Computed values

DFT (r2SCAN) predicts that an O atom (neighbours Ga at 1.81 Å (which has 4 O), Zn at 1.93 Å (5 O), Zn at 2.01 Å (3 O); 2.6 Å from the defect) at interstitial H (charge -1; as H on metal; nearest metals Zn at 1.6 Å, Zn at 1.8 Å, Ga at 2.6 Å, Zn at 2.7 Å and In at 3.2 Å) in amorphous InGaZnO4 (a-InGaZnO4) (remark: such values missed their lab check; a learned potential made the glass; usually not the lowest form at this charge) has a NQCC C_Q for ¹⁷O of 4.73 MHz and an electric field gradient asymmetry parameter of 0.74.

HSE06 on r²SCAN geometries gives an O atom (bonded to 1 In and 3 Ga; 2.39 Å from the defect) at an O vacancy holding one H (charge +1; as H on metal; the missing O was bonded to 2 In and 2 Ga; nearest metals In at 2.2 Å, Ga at 2.4 Å, Ga at 2.4 Å, In at 2.8 Å and Ga at 3.4 Å) in amorphous In-Ga-O with In:Ga = 1:1 (remark: such values missed their lab check; a learned potential made the glass; the sign means little, as η is near 1) a NQCC C_Q for ¹⁷O of 4.69 MHz.